Computed values

Compound, System, Theory, Remark, Segregation energy from a substitutional site in bulk RuAl (negative if bound) [eV]
Mo substituting for Al at the Σ5 (210)[001] symmetric tilt grain boundary in CsCl-type RuAl, "substituting on the most open Al site, one solute atom per 1.19 nm²", r²SCAN, not checked against measurements, -0.01